LuIn7Se20 (Cm), (001) face by r2SCAN+rVV10 -> surface energy 0.24 J/m2
Mg2PdCu3 (R-3m), (11-26) face by DFT (r2SCAN) -> surface energy 1.46 J/m2
La9In4 (I4/m), (301) face by DFT (r2SCAN) -> surface energy 0.84 J/m2
wurtzite CdTe (P6_3mc), (11-20) face by r2SCAN+rVV10 -> surface energy 0.34 J/m2
Ti12Sn3O28(CO4) (C2), (11-1) face by DFT (r2SCAN) -> surface energy 0.88 J/m2
NbMn (Pm-3m), (210) face, spin polarization neglected by DFT (r2SCAN) -> surface energy 3.24 J/m2
Mg2PN3 (Cmc2_1), (110) face by DFT (r2SCAN) -> surface energy 1.87 J/m2
spinel Ni2GeO4, (100) face, alternative termination by r2SCAN+U (remark: may be polar) -> surface energy 1.70 J/m2
CuHf6N4 (R-3m), (0001) face by DFT (r2SCAN) -> surface energy 1.96 J/m2
Ag2HgSnTe3S (Cm), (110) face by r2SCAN+rVV10 -> surface energy 0.36 J/m2
KCuO (I4/mmm), (110) face by DFT (r2SCAN) -> surface energy 0.28 J/m2
G-phase Sc6Ni16Ge7, (111) face by DFT (r2SCAN) -> surface energy 1.81 J/m2
LiCdGe (P2_1/c), (10-1) face by DFT (r2SCAN) (remark: perhaps lowered by a distortion) -> surface energy 0.53 J/m2
CaSnGeO5 (P-1), (110) surface by DFT (r2SCAN) -> surface energy 0.86 J/m2
half-Heusler YNiBi, (310) face, spin polarization neglected by r2SCAN+rVV10 -> surface energy 1.49 J/m2
K2Hf2O5 (Pnna), (010) face by DFT (r2SCAN) -> surface energy 0.93 J/m2
La5Pt4 (C2/m), (101) face by DFT (r2SCAN) -> surface energy 0.72 J/m2
Na3TlFe2O6 (C2/m), (131) face by r2SCAN+U -> surface energy 0.62 J/m2
Sc2OsAu (Fm-3m), (331) face by r2SCAN+rVV10 -> surface energy 1.92 J/m2
La2MgO4 (Cmce), (010) face by DFT (r2SCAN) -> surface energy 1.10 J/m2
Ba6Ga5N (R-3c), (10-11) face by DFT (r2SCAN) -> surface energy 0.63 J/m2
Cu, (311) face by DFT (r2SCAN) -> surface energy 1.84 J/m2 [lab value: Cu (Fm-3m): mean surface energy 1.65 J/m² (solid-vapor)]
ScAg2Cd (Fm-3m), (211) face by DFT (r2SCAN) -> surface energy 1.25 J/m2
PbBi16Mg7O48 (Fmmm), (010) surface by DFT (r2SCAN) -> surface energy 0.94 J/m2